Simulation summary

Ta2Si (Pnma) / r2SCAN / atomic volume 16.2 A^3/atom
LaNpSn6 (P4/mmm) / r2SCAN / atomic volume 26.8 A^3/atom